CuLaPtSn2 [I-4m2] / DFT (r2SCAN) / ΔHf -0.7 eV atom⁻¹
CoHf3Ir2 [Cmmm] / DFT (r2SCAN) / ΔHf -0.8 eV atom⁻¹
NiRu2W [P4/mmm] / DFT (r2SCAN) / ΔHf 0.0 eV atom⁻¹
Fe5Zn2Ga [I4/mmm] / DFT (r2SCAN) / ΔHf -0.1 eV atom⁻¹
AgGa3La4 [P4/mmm] / DFT (r2SCAN) / ΔHf -0.5 eV atom⁻¹
AuCu4Pt [Pmmm] / DFT (r2SCAN) / ΔHf -0.1 eV atom⁻¹
GaIr4Ti5 [P4/mmm] / DFT (r2SCAN) / ΔHf -0.8 eV atom⁻¹
C13H15Cl4NO4 [P2_1] / r2SCAN+rVV10 / ΔHf -0.3 eV atom⁻¹
BaMg9Rh2 [I41/amd] / DFT (r2SCAN) / ΔHf -0.2 eV atom⁻¹
C2CuN3 [Cmcm] / r2SCAN+rVV10 / ΔHf 0.3 eV atom⁻¹
CGeHfNb [P-3m1] / DFT (r2SCAN) / ΔHf -0.7 eV atom⁻¹
TiNi3Al2 [P-3m1] / DFT (r2SCAN) / ΔHf -0.6 eV atom⁻¹
BiOSe [I4/mmm] / DFT (r2SCAN) / ΔHf -0.8 eV atom⁻¹
AuPdSn6 [C2/m] / DFT (r2SCAN) / ΔHf -0.1 eV atom⁻¹
WS8Cl6 [P-1] / r2SCAN+rVV10 / ΔHf -0.5 eV atom⁻¹
Al2BCaRu2 [P4/mmm] / DFT (r2SCAN) / ΔHf -0.5 eV atom⁻¹
Ge2MnVY [I-4m2] / DFT (r2SCAN) / ΔHf -0.6 eV atom⁻¹
Cu3O4 [P21/c] / DFT (r2SCAN) / ΔHf -0.7 eV atom⁻¹
KRhBr4 [C2/c] / r2SCAN+rVV10 / ΔHf -1.0 eV atom⁻¹
Co2PdTi6 [Immm] / DFT (r2SCAN) / ΔHf -0.2 eV atom⁻¹
As2Fr4Zn [R-3m] / r2SCAN+rVV10 / ΔHf -0.5 eV atom⁻¹
Al2GaPt5 [Pbam] / DFT (r2SCAN) / ΔHf -0.8 eV atom⁻¹
O6RhSbSn [P4_2nm] / DFT (r2SCAN) / ΔHf -1.5 eV atom⁻¹
Al2Br7K [P2_1/c] / r2SCAN+rVV10 / ΔHf -1.4 eV atom⁻¹